Simulation summary

1. rhombohedral Bi, under +0.75% shear between [1-100] and [11-20]: BEEF-vdW energy relative to the unstrained cell 0.099 meV/atom, shear stress 0.122 GPa
2. RbCuMnTe₂ in I-4m2, No. 119, +2.4% uniaxial deformation along [001]: MACE-MPA-0 (machine-learned potential) energy relative to the unstrained cell 1.427 meV/atom, uniaxial stress, positive in tension 0.656 GPa
3. ordered ScGa₂Al₀.₅In₀.₅O₆ in C2, No. 5, +1% uniaxial deformation along [100]: DFT (PBEsol) energy relative to the unstrained cell 0.449 meV/atom, uniaxial stress, positive in tension 1.578 GPa
4. B2 PdAl in Pm-3m, -0.8% biaxial strain in the (001) plane: DFT-LDA (remark: doubtful: the k-mesh, or the interpolation on it, may be too coarse) energy relative to the unstrained cell 0.083 meV/atom, mean in-plane stress, positive in tension -0.614 GPa
5. epsilon-TaN in P-62m, No. 189, +3% uniaxial deformation along [1-100]: MACE-MPA-0 (machine-learned potential) energy relative to the unstrained cell 7.215 meV/atom, uniaxial stress, positive in tension 6.854 GPa
6. ordered Cd₀.₇₅Zn₀.₂₅S₀.₂₅Se₀.₇₅ in P3m1, No. 156, +0.75% uniaxial deformation along [1-100]: r2SCAN meta-GGA energy relative to the unstrained cell 0.165 meV/atom, uniaxial stress, positive in tension 0.339 GPa
7. Pb7SnSe8 in Fm-3m, -0.5% biaxial strain in the (001) plane: GFN1-xTB (tight binding) energy relative to the unstrained cell 1.179 meV/atom, mean in-plane stress, positive in tension -1.503 GPa
8. NbCr₃Al₂C₂ in P3m1, No. 156, (0001)-plane biaxial strain: -3%: DFT (PBEsol) energy relative to the unstrained cell 26.45 meV/atom, mean in-plane stress, positive in tension -12.58 GPa
9. BaCu₂O₂ in I4₁/amd, No. 141, (001)-plane biaxial strain: +1%: DFT (PBEsol) energy relative to the unstrained cell 0.418 meV/atom
10. Ni₃Pt₄Cu in P4/mmm, No. 123, +1% uniaxial deformation along [001]: PET-OMat-S (machine-learned potential) energy relative to the unstrained cell 0.568 meV/atom, uniaxial stress, positive in tension 1.327 GPa
11. Ta₄Mo₃ in C2/m, No. 12, (001)-plane biaxial strain: -0.5%: MACE-MPA-0 (machine-learned potential) energy relative to the unstrained cell 1.099 meV/atom, mean in-plane stress, positive in tension -2.091 GPa
12. Ag₈In₃Sn in R3m, No. 160, +3% uniaxial deformation along [0001]: r2SCAN meta-GGA energy relative to the unstrained cell 4.084 meV/atom, uniaxial stress, positive in tension 2.300 GPa
13. CaAuAs in P-6m2, No. 187, -1.2% uniaxial deformation along [1-100]: MACE-MPA-0 (machine-learned potential) energy relative to the unstrained cell 0.952 meV/atom, uniaxial stress, positive in tension -1.111 GPa
14. BC₂V₆ in R-3, No. 148, +1% biaxial strain in (0001), no Poisson relaxation: SevenNet-0 (machine-learned potential) energy relative to the unstrained cell 2.464 meV/atom, mean in-plane stress, positive in tension 3.442 GPa
15. Pb₃SnS₄ in C2/c, No. 15, -1% uniaxial deformation along [001]: r2SCAN meta-GGA energy relative to the unstrained cell 0.561 meV/atom, uniaxial stress, positive in tension -0.657 GPa
16. delafossite AgInO2 in R-3m, -2% biaxial strain in the (11-20) plane: PET-OMAD-S+D3(BJ) (machine-learned potential) energy relative to the unstrained cell 9.653 meV/atom, mean in-plane stress, positive in tension -5.413 GPa
17. SnMg₂F₆ in P-62m, No. 189, -1% uniaxial deformation along [0001]: DFT-LDA energy relative to the unstrained cell 0.460 meV/atom, uniaxial stress, positive in tension -0.806 GPa
18. B2 MnPd in Pm-3m, -1% biaxial strain in the (111) plane: SevenNet-l3i5 (machine-learned potential) (remark: not the ground state) energy relative to the unstrained cell 2.207 meV/atom, mean in-plane stress, positive in tension -2.333 GPa
19. ZrSe₃, two-dimensional crystal, biaxially strained in plane by +2.4%: PET-OMat-S (machine-learned potential) energy relative to the unstrained cell 8.737 meV/atom, mean in-plane stress, positive in tension 2.143 N/m
20. MoPdNi₂Ge₂ in P4mm, No. 99, under +5.4% shear between [110] and [001]: MACE-MPA-0 (machine-learned potential) energy relative to the unstrained cell 7.920 meV/atom, shear stress 3.446 GPa
21. SnGe₂SeTe₂ in Cm, No. 8, -1.5% uniaxial deformation along [010]: DFT (PBEsol) energy relative to the unstrained cell 1.316 meV/atom, uniaxial stress, positive in tension -1.018 GPa
22. In5Ga3Se7S in P3m1, +2.4% biaxial strain in the (0001) plane, other dimensions held: rev-vdW-DF2 energy relative to the unstrained cell 8.097 meV/atom, mean in-plane stress, positive in tension 1.925 GPa
23. RbIrSbO₆ in P312, No. 149, under +1.8% shear between [11-20] and [0001]: DFT (PBEsol) (remark: doubtful) energy relative to the unstrained cell 0.211 meV/atom, shear stress 0.213 GPa
24. CuAuSn in I4/mmm, No. 139, (001)-plane biaxial strain: +1%: SevenNet-l3i5 (machine-learned potential) energy relative to the unstrained cell 0.998 meV/atom, mean in-plane stress, positive in tension 0.838 GPa